Computed values

Calculations on Mo(PF3)5 adsorbed on Si-terminated tetragonal MoSi2(112) with optB88-vdW//rev-vdW-DF2 (remark: the same calculation in rev-vdW-DF2 missed its lab check) yield a formation energy ΔEf with respect to solid molybdenum and gaseous HF, PH3 and H2 of -11.45 eV.
Calculations on interstitial H near the interface of nitrided SiO2 on 4H-SiC(11-20) (3.8 Å into the 4H-SiC from interface 2, bonded to 1 C + 1 Si at charge +1, bonded to 3 Si at charge -1, Fermi level at the VBM of 4H-SiC, against H2 molecules) with HISS (remark: one site in one model; not checked against measurements) yield a formation energy (q = +1) of 0.31 eV, a formation energy (q = 0) of 3.17 eV and a formation energy (q = -1) of 4.63 eV.
With HSE06, we obtain for a single N-for-O substitution in an amorphous oxide with cation composition In:Ga:Zn = 1:4:1 (site: O, original coordination: 2 Ga (1.87, 2.10 Å) + 1 In (2.18 Å), Fermi level: CBM, reference states: ½N2 and ½O2) (remark: a learned potential made the glass; not checked against measurements, and a related check on crystals missed; one site in one model) a defect formation energy, q = +1 of 5.83 eV and a defect formation energy, q = -1 of 3.94 eV.
With optB88-vdW//rev-vdW-DF2, we obtain for MoCp adsorbed on Mo(110) (remark: the same calculation in rev-vdW-DF2 missed its lab check) an E_form (ref. Mo(s), CH4(g), H2(g)) of 4.72 eV.